Computed values

r2SCAN+rVV10 predicts that H$_{4}$O$_{2}$SSeSn$_{2}$ (Pc) has a mean bond length between the Sn site and its 2 nearest neighbours of 1.701 Å.